crystal; system; method; result
gaseous Se(CF3)Cl; name: chloro(trifluoromethyl)selenium; ωB97M-V//ωB97X-D3(BJ); "contribution of selenium 4p atomic orbitals to the molecular orbital holding the excess electron in the relaxed anion 57 %; contribution of chlorine 3p atomic orbitals to the molecular orbital holding the excess electron in the relaxed anion 36 %; root-mean-square radius of the excess electron's orbital at the optimized anion geometry 2.0 Å"
gaseous SeCl(OEt); name: chloro(ethoxo)selenium; ωB97M-V//ωB97X-D3(BJ); "contribution of selenium 4p atomic orbitals to the molecular orbital holding the excess electron in the relaxed anion 82 %; contribution of chlorine 3p atomic orbitals to the molecular orbital holding the excess electron in the relaxed anion 13 %; root-mean-square radius of the excess electron's orbital at the optimized anion geometry 1.7 Å"
gaseous SeMe; name: methylselenium; ωB97M-V//ωB97X-D3(BJ); "contribution of selenium 4p atomic orbitals to the molecular orbital holding the excess electron in the relaxed anion 95 %; root-mean-square radius of the excess electron's orbital at the optimized anion geometry 1.6 Å"
gaseous SeO; name: selenium monoxide; ωB97M-V//ωB97X-D3(BJ); "contribution of selenium 4p atomic orbitals to the molecular orbital holding the excess electron in the relaxed anion 62 %; contribution of oxygen 2p atomic orbitals to the molecular orbital holding the excess electron in the relaxed anion 35 %; root-mean-square radius of the excess electron's orbital at the optimized anion geometry 1.7 Å"
gaseous Se(NEtMe)(OH); name: (ethylmethylamido)(hydroxo)selenium; ωB97M-V//ωB97X-D3(BJ); "contribution of selenium 4p atomic orbitals to the molecular orbital holding the excess electron in the relaxed anion 52 %; contribution of nitrogen 2p atomic orbitals to the molecular orbital holding the excess electron in the relaxed anion 20 %; contribution of oxygen 2p atomic orbitals to the molecular orbital holding the excess electron in the relaxed anion 17 %; contribution of hydrogen 1s atomic orbitals to the molecular orbital holding the excess electron in the relaxed anion 4 %; root-mean-square radius of the excess electron's orbital at the optimized anion geometry 1.9 Å"
gaseous Se(OH)(OEt); name: ethoxo(hydroxo)selenium; ωB97M-V//ωB97X-D3(BJ); "contribution of selenium 4p atomic orbitals to the molecular orbital holding the excess electron in the relaxed anion 73 %; contribution of oxygen 2p atomic orbitals to the molecular orbital holding the excess electron in the relaxed anion 23 %; root-mean-square radius of the excess electron's orbital at the optimized anion geometry 1.7 Å"
gaseous SeBr3; name: selenium tribromide; ωB97M-V//ωB97X-D3(BJ); "contribution of selenium 4p atomic orbitals to the molecular orbital holding the excess electron in the relaxed anion 61 %; contribution of bromine 4p atomic orbitals to the molecular orbital holding the excess electron in the relaxed anion 39 %; root-mean-square radius of the excess electron's orbital at the optimized anion geometry 2.1 Å"